Task: estimate the DFT-r2SCAN result for N on O's site next to Ta on Hf's site in monoclinic HfO2 (P21/c) (charge 0, on the O site with 4 Hf at 2.14 to 2.25 Å) (remark: such values missed their lab check, which had only other elements; the frozen core may make Hf's shifts 10 to 20% too large).
Answer: initial-state chemical shift of the hafnium 4f binding energy for one atom 2.6 Å from the centre of the defect, referenced to the perfect lattice -0.21 eV, initial-state chemical shift of the hafnium 4f binding energy for one atom 2.7 Å from the centre of the defect, referenced to the perfect lattice -0.19 eV, initial-state chemical shift of the hafnium 4f binding energy for one atom 3.0 Å from the centre of the defect, referenced to the perfect lattice -0.11 eV and initial-state chemical shift of the hafnium 4f binding energy for one atom 4.6 Å from the centre of the defect, referenced to the perfect lattice 0.12 eV